DFT results

InTa$_{4}$Te$_{8}$ (space group R3m, rhombohedral) by HSE06 hybrid DFT => calculated least direct gap 0.76 eV
Sr$_{3}$Al$_{2}$Ge$_{3}$O$_{12}$ (space group Ia$\bar{3}$d, cubic) by HSE06 hybrid DFT => calculated least direct gap 5.30 eV, calculated band gap with spin-orbit coupling 5.29 eV, density 5.05 g/cm³, energy above competing phases 41 meV/atom
BiCuBr4 (space group P-1) by HSE06 hybrid DFT => calculated least direct gap 2.84 eV, calculated band gap with spin-orbit coupling 2.10 eV
Al$_{2}$CS (space group P$\bar{4}$m2, tetragonal) by HSE06 hybrid DFT => calculated least direct gap 2.26 eV
dolomite-type MgSn(BO$_{3}$)$_{2}$ by HSE06 hybrid DFT => calculated least direct gap 5.93 eV
Th2SiO6 (space group C2/c) by HSE06 hybrid DFT => calculated least direct gap 6.18 eV, calculated band gap with spin-orbit coupling 6.08 eV
NbVO$_{5}$ (space group Pnma, orthorhombic) by HSE06 hybrid DFT => calculated least direct gap 3.94 eV
Na22Sb7S31 (space group P1) by HSE06 hybrid DFT => calculated least direct gap 1.43 eV